We ran r2SCAN with HSE06 band edges on Li on Zn's site in ilmenite-type ZnSnO3 (space group R-3) (remark: further charges may be stable) and found that its (0/-1) charge transition level above the VBM is 0.82 eV and its (0/-1) charge transition level below the CBM is 2.53 eV. We ran HSE on interstitial H in zinc-blende GaP (space group F-43m) and found that its metastable (+1/0) charge transition level above the VBM is 1.62 eV, its metastable (+1/0) charge transition level below the CBM is 0.61 eV, its metastable (0/-1) charge transition level above the VBM is 0.96 eV and its metastable (0/-1) charge transition level below the CBM is 1.28 eV. We ran r²SCAN on the (100) face of gamma′-Fe₄N (2 Fe termination above Fe₂N) and found that its E_vac − E_F is 4.15 eV. We ran DD-RSH-CAM on carbon replacing oxygen in A-type Y₂O₃ (space group P3̄m1) (Wyck. 1a, frac. coords. 0 0 0) (remark: further charges may be stable) and found that its (+1/-1) charge transition level above the VBM is 3.73 eV, its (+1/-1) charge transition level below the CBM is 3.28 eV, its (-1/-2) charge transition level above the VBM is 4.43 eV and its (-1/-2) charge transition level below the CBM is 2.59 eV. We ran DD-RSH-CAM on lithium replacing cadmium in ordered Cd₀.₂Zn₀.₈Se₀.₈S₀.₂ (space group Imm2) (remark: further charges may be stable) and found that its (+1/0) charge transition level above the VBM is 0.27 eV, its (+1/0) charge transition level below the CBM is 2.63 eV, its (0/-1) charge transition level above the VBM is 0.30 eV and its (0/-1) charge transition level below the CBM is 2.61 eV. We ran HSE on the complex formed by antisite gallium on the antimony sublattice and silicon replacing antimony in GaSb-I and found that its association energy ((Ga_Sb-Si_Sb)⁻³ from Ga_Sb⁻² + Si_Sb⁻¹, energy cost of separating the pair) is -0.45 eV. We ran r²SCAN on the (101̄1) face of Ag₆VF₁₂ (space group R3̄) (AgF₂ termination above Ag) and found that its scalar surface stress ½ Tr f (positive if tensile) is -0.1 N/m. When the random-alloy phase of Sr₂.₂₅Ca₀.₇₅SiO (space group Pnma) is calculated with r2SCAN+rVV10, the mixing enthalpy ΔH_mix is 15.7 meV atom⁻¹, the Ω (regular solution model) is 0.140 eV per shared site, the density ρ is 3.73 g/cm^3 and the excess volume relative to Vegard's law is 0.3 %. When a vacancy of O next to interstitial H in HfSiO4 (space group I41/amd) is calculated with r²SCAN (remark: the atom fills the vacancy), the association energy ((V_O-Hᵢ)⁺¹ from V_O⁰ + Hᵢ⁺¹, energy cost of separating the pair) is 2.18 eV. When the (112) face of Mn₃Pt (space group I4/mmm) (Mn₃Pt termination above Mn₃Pt) is calculated with r²SCAN, the Mn magnetic moment (topmost sites, within atomic spheres) is 4.11 μ_B. We ran r2SCAN+rVV10 with HSE06 band edges on iodine replacing tellurium in Y₂Te₃ (space group R3̄m) (6c position, (x, y, z) = (0, 0, 0.22), growth chemical potentials minimizing the defect's E_form) (remark: further charges may be stable) and found that its energy of defect formation with the Fermi level at the gap centre is 0.26 eV. We ran r²SCAN on the (001) surface of Fe3Co (space group Cmcm) (ending in Fe3Co over Fe3Co) and found that its Fe magnetic moment (topmost sites, within atomic spheres) is 2.99 μ_B and its Co magnetic moment (topmost sites, within atomic spheres) is 1.96 μ_B.